First-principles data

Arsenic replacing sulfur in ordered Mg0.5Cd0.5S0.5Te0.5 in No. 24 (substitution level 1/8) was studied in GGA-PBEsol, where its net spin moment of the cell equals 1 μB and its largest spin moment on one atom equals 0.329 μB.
Fluorine replacing oxygen (3-fold site) in Mg2O5W in No. 63 (substitution level 1/30) was studied in SCAN+rVV10, where its net spin moment of the cell equals 1 μB and its largest spin moment on one atom equals 0.691 μB.
Within GGA-PBEsol, Co substituting for In (site 1 of 2) in bixbyite In2O3 in Ia-3 (1 in 16) is found to have a net spin moment of the cell of 4 μB and a largest spin moment on one atom of 2.934 μB.
Gold replacing cadmium (site 2 of 2) in Cd2HgMg3S6 in No. 8 (substitution level 1/6) was studied in GGA-PBEsol, where its net spin moment of the cell equals 0.999 μB and its largest spin moment on one atom equals 0.226 μB.
Vanadium replacing platinum in 1T-PtS2 in No. 164 (11.1% V doping) was studied in DFT-LDA (remark: doubtful), where its net spin moment of the cell equals 1.061 μB.
Within PBEsol+U+SOC, vanadium replacing silicon in cubic CaO3Si perovskite (substitution level 1/8) is found to have a net spin moment of the cell of 0.999 μB, a largest spin moment on one atom of 1.071 μB and a largest orbital moment on one atom, in size of 0.423 μB.
Within GGA-PBEsol, nitrogen replacing oxygen (site 3 of 4) in Bi2GeO5 in No. 8 (substitution level 1/20) is found to have a net spin moment of the cell of 1 μB and a largest spin moment on one atom of 0.417 μB.
Lanthanum replacing uranium in B1 AsU (substitution level 1/16) was studied in GGA-PBEsol (remark: doubtful), where its net spin moment of the cell equals 33.92 μB.
Within optB88-vdW, hafnium replacing barium in Ruddlesden-Popper Ba2O4Zr (substitution level 1/10) (remark: doubtful: the moment doesn't fit the electron count, so bands are partly filled on this k-mesh) is found to have a net spin moment of the cell of 0.978 μB and a largest spin moment on one atom of 0.121 μB.
A neutral interstitial lithium atom in AlLuO3 in No. 74 (calculated in a cell of 40 atoms) was studied in GGA-PBEsol, where its net spin moment of the cell equals 0.982 μB and its largest spin moment on one atom equals 0.100 μB.
Within r2SCAN+rVV10, the neutral fluorine vacancy in F2MgMnO8P2V in No. 2 (calculated in a cell of 30 atoms) is found to have a net spin moment of the cell of 13 μB and a largest spin moment on one atom of 4.168 μB.
Within HSE, a neutral N vacancy in Sr5IrSnN2 in P4/mmm (36-atom cell) (remark: not the ground state) is found to have a net spin moment of the cell of 8.326 μB and a largest spin moment on one atom of 0.861 μB.
Within PBEsol+SOC, zirconium replacing lanthanum in CoH6La in No. 166 (substitution level 1/4) (remark: doubtful) is found to have a net spin moment of the cell of 0.332 μB, a largest spin moment on one atom of 0.097 μB and a largest orbital moment on one atom, in size of 0.005 μB.
Tellurium replacing calcium in CaO (substitution level 1/16) was studied in rVV10 (remark: doubtful: the run may have ended in a false, metastable or unconverged electronic or spin state), where its net spin moment of the cell equals 1.999 μB and its largest spin moment on one atom equals 0.635 μB.
A neutral Cl interstitial in NaMnCl3 in R-3 (30-atom cell) was studied in DFT-LDA, where its net spin moment of the cell equals 29 μB and its largest spin moment on one atom equals 4.300 μB.
Scandium replacing tantalum in M-O4TaY in No. 15 (substitution level 1/4) was studied in GGA-PBEsol, where its net spin moment of the cell equals 2 μB and its largest spin moment on one atom equals 0.429 μB.
A neutral N vacancy (3-fold site) in LaZn3N3 in P63/mmc (42-atom cell) was studied in r²SCAN (remark: doubtful: two programs disagree under PBEsol), where its net spin moment of the cell equals 1 μB.
Within GGA-PBEsol, lithium replacing titanium in tetragonal O3SrTi in No. 140 (substitution level 1/8) (remark: doubtful: the moment doesn't fit the electron count, so bands are partly filled on this k-mesh) is found to have a net spin moment of the cell of 1.435 μB and a largest spin moment on one atom of 0.203 μB.
Within PBEsol+SOC, nitrogen replacing oxygen (4-fold site) in GdO2 in No. 12 (substitution level 1/16) (remark: doubtful) is found to have a net spin moment of the cell of 54.64 μB, a largest spin moment on one atom of 6.734 μB and a largest orbital moment on one atom, in size of 0.016 μB.
Within GGA-PBEsol, ruthenium replacing iron (site 1 of 3) in FeGa in No. 166 (substitution level 1/13) (remark: doubtful) is found to have a net spin moment of the cell of 22.42 μB.
Within EV93, Mn substituting for Sc in ScIn2AlO6 in C2/m (1 in 4) is found to have a net spin moment of the cell of 3.999 μB and a largest spin moment on one atom of 3.652 μB.
Within GGA-PBEsol, iron replacing nickel (site 1 of 3) in CeMg2Ni9 in No. 166 (substitution level 1/36) (remark: doubtful) is found to have a net spin moment of the cell of 7.693 μB.
Indium replacing germanium in GeMnO5Y in No. 2 (substitution level 1/4) was studied in GGA-PBEsol, where its net spin moment of the cell equals 1 μB and its largest spin moment on one atom equals 3.154 μB.
Rhodium replacing silicon in orthorhombic S2Si in No. 72 (25% Rh doping) was studied in r2SCAN+rVV10, where its net spin moment of the cell equals 1 μB and its largest spin moment on one atom equals 0.478 μB.
Within GGA-PBEsol, erbium replacing titanium in cubic S2Ti (substitution level 1/16) (remark: doubtful) is found to have a net spin moment of the cell of 3.156 μB and a largest spin moment on one atom of 2.726 μB.
A neutral Ga vacancy in InGaAl2N4 in P-42c (32-atom cell) was studied in DFT-LDA (remark: doubtful: the moment doesn't fit the electron count, so bands are partly filled on this k-mesh), where its net spin moment of the cell equals 0.778 μB and its largest spin moment on one atom equals 0.127 μB.
Pb substituting for Sc in Sc2C3N6 in R-3c (1 in 8) was studied in r2SCAN+rVV10, where its net spin moment of the cell equals 1 μB and its largest spin moment on one atom equals 0.158 μB.
Within r²SCAN, a neutral silicon antisite on the aluminum site (8-fold site) in Al4Fe5Si in No. 123 (calculated in a cell of 40 atoms) (remark: doubtful) is found to have a net spin moment of the cell of 10.02 μB.
The neutral barium vacancy (14-fold site) in Ba2BiCa2OP in No. 107 (calculated in a cell of 35 atoms) was studied in GGA-PBEsol (remark: doubtful: the moment doesn't fit the electron count, so bands are partly filled on this k-mesh), where its net spin moment of the cell equals 0.522 μB and its largest spin moment on one atom equals 0.101 μB.
Within r2SCAN+rVV10, titanium replacing gallium in GaS in No. 166 (25% Ti doping) (remark: doubtful: the moment doesn't fit the electron count, so bands are partly filled on this k-mesh) is found to have a net spin moment of the cell of 0.714 μB and a largest spin moment on one atom of 0.506 μB.
Within rev-vdW-DF2, bromine replacing sulfur (site 3 of 4) in S8Sn3Ti in No. 164 (substitution level 1/24) (remark: doubtful: the moment doesn't fit the electron count, so bands are partly filled on this k-mesh) is found to have a net spin moment of the cell of 0.608 μB and a largest spin moment on one atom of 0.074 μB.
Within GGA-PBEsol, thallium replacing indium in CrInO6Sr3 in No. 167 (substitution level 1/4) (remark: not the ground state) is found to have a net spin moment of the cell of 12 μB and a largest spin moment on one atom of 2.430 μB.